Calculated properties

formula	symmetry	theory	avg. imaginary dielectric constant from band-to-band transitions (800–2500 nm)	⟨σ$_{abs}$⟩/V over the 700–1350 nm band for a small sphere in H₂O [μm² per μm³]	⟨σ$_{abs}$⟩/V over the 400–700 nm band for a small sphere in H₂O [μm² per μm³]
MgAg$_8$Sb	P4/m, tetragonal	r²SCAN	45.4	3.1	21.0
Pd6Pt9P2	R-3	r²SCAN	58.8	3.4	15.8
AuBe	P213	r²SCAN	40.9	2.7	18.6
Lu$_2$YS$_4$	Cmmm, orthorhombic	r²SCAN	0.1	28.4	2.9
LiTiO$_2$	I4$_1$/amd, tetragonal	r²SCAN	20.2	9.8	39.3
B2 RuGa	Pm-3m	r²SCAN	6.9	7.2	20.8
LiPtSn	F-43m, cubic	r²SCAN	23.8	2.6	35.5
YHf$_3$S$_6$	C2/m, monoclinic	r²SCAN	3.3	17.9	14.2
half-Heusler MgNiSb	F-43m, cubic	r²SCAN	4.2	14.8	14.1
ZrNiP	P6$_3$/mmc, hexagonal	r²SCAN	17.1	7.0	13.2
CsRu$_2$As$_2$	I4/mmm, tetragonal	r²SCAN	7.4	6.3	13.6
Pd$_6$AlSe$_2$	I4mm, tetragonal	r²SCAN	42.5	3.5	18.6
UTc$_3$C	Pm-3m, cubic	r²SCAN	48.2	3.0	8.8